Formula & Case & Theory & Remark & ⁷¹Ga quadrupole coupling constant (C_Q) [MHz] & Quadrupolar asymmetry \\
\hline
amorphous InGaZnO4 of low density (5.24 g/cm³) & Ga atom (bonded to 4 O; 2.33 Å from the defect) at interstitial H (charge -1; as a hydroxyl; nearest metals Ga at 2.3 Å, Zn at 2.6 Å, Ga at 2.7 Å, Ga at 3.0 Å and In at 3.6 Å) & r2SCAN & such values missed their lab check; a learned potential made the glass; metals trap two of the electrons, and in HSE06 such forms are almost never as stable as charge +1 & 15.0 & 0.70 \\